We ran r²SCAN on Nb2MnGa3 in R-3m and found that its magnetization M is 0.0 Bohr magnetons per atom.

We ran r²SCAN on Ni₂Rh₃Ir₂ in P1̄, no. 2 and found that its magnetization M is 0.3 Bohr magnetons per atom.

When FeNiSi₂ in Cm, no. 8 is calculated with r²SCAN, the magnetization M is 0.0 Bohr magnetons per atom.

When Ca₂PuTiN₄ in P2/m, no. 10 is calculated with r²SCAN, the magnetization M is 0.5 Bohr magnetons per atom.

We ran r²SCAN on Sr₆Cu₂In in Immm, no. 71 and found that its magnetization M is 0.0 Bohr magnetons per atom.

We ran r2SCAN+rVV10 on Ba₂BeNpS₅ in Cmc2₁, no. 36 and found that its magnetization M is 0.0 Bohr magnetons per atom.

When CoRu₅Ir₆ in Immm, no. 71 is calculated with r²SCAN, the magnetization M is 0.0 Bohr magnetons per atom.

When KAgNpBr₆ in P3̄1c, no. 163 is calculated with r2SCAN+U, the magnetization M is 0.3 Bohr magnetons per atom.

When CeNiPaS4 in P-1 is calculated with r²SCAN, the magnetization M is 0.1 Bohr magnetons per atom.

We ran r²SCAN on VFeIrAl in F-43m and found that its magnetization M is 0.0 Bohr magnetons per atom.

We ran r2SCAN+U on CsCuGaF₆ in Imma, no. 74 and found that its magnetization M is 0.0 Bohr magnetons per atom.

We ran r2SCAN+U on LiCo(SeO4)2 in C2/m and found that its magnetization M is 0.0 Bohr magnetons per atom.

When Fe₂IrPt₈ in C2/m, no. 12 is calculated with r²SCAN, the magnetization M is 0.8 Bohr magnetons per atom.

We ran r²SCAN on TaVGa in Imma and found that its magnetization M is 0.0 Bohr magnetons per atom.

We ran r2SCAN+U+rVV10 on KAgVBr₆ in C2, no. 5 and found that its magnetization M is 0.0 Bohr magnetons per atom.

We ran r²SCAN on Cu3OF5 in P1 and found that its magnetization M is 0.1 Bohr magnetons per atom.

We ran r2SCAN+U on KHg₂CoO₄ in I222, no. 23 and found that its magnetization M is 0.5 Bohr magnetons per atom.

We ran r²SCAN on Pd₁₃Pt₃ in Amm2, no. 38 and found that its magnetization M is 0.4 Bohr magnetons per atom.

When CsW(PO₄)₂ in C2/m, no. 12 is calculated with r2SCAN+U, the magnetization M is 0.0 Bohr magnetons per atom.

We ran r2SCAN+rVV10 on Tl₃Np₃TiS₈ in R3̄m, no. 166 and found that its magnetization M is 0.8 Bohr magnetons per atom.

When NbVIrPt in Pmmm is calculated with r²SCAN, the magnetization M is 0.0 Bohr magnetons per atom.

When Fe₃Rh in Fm3̄m, no. 225 is calculated with r²SCAN, the magnetization M is 2.4 Bohr magnetons per atom. In experiments on Fe0.75Rh0.25 (alloy), the saturation moment per atom is 2.39 μB (0 K).

We ran r2SCAN+U+rVV10 on PbHgMn₂Cl₈ in P2/m, no. 10 and found that its magnetization M is 0.0 Bohr magnetons per atom.

We ran r²SCAN on Ti₃Zn₂Al₂ in Cmmm, no. 65 and found that its magnetization M is 0.0 Bohr magnetons per atom.

When CsRbPuO₃ in C2/c, no. 15 is calculated with r²SCAN, the magnetization M is 0.7 Bohr magnetons per atom.

We ran r2SCAN+U on CsNiAsO₄ in R3̄, no. 148 and found that its magnetization M is 0.0 Bohr magnetons per atom.

We ran r2SCAN+U on Ba₄LaCrTi₄O₁₅ in Cmmm, no. 65 and found that its magnetization M is 0.0 Bohr magnetons per atom.

When Ag₂MnS₃ in Cc, no. 9 is calculated with r²SCAN, the magnetization M is 0.5 Bohr magnetons per atom.

When MgVB14 in Imma is calculated with r²SCAN, the magnetization M is 0.0 Bohr magnetons per atom.

When KCo₂SbCl₈ in R3̄, no. 148 is calculated with r2SCAN+U+rVV10, the magnetization M is 0.0 Bohr magnetons per atom.

When TaMnPt₂ in Pmmm, no. 47 is calculated with r²SCAN, the magnetization M is 0.0 Bohr magnetons per atom.

We ran r²SCAN on Tl₂UTe₃O₁₂ in R3̄m, no. 166 and found that its magnetization M is 0.0 Bohr magnetons per atom.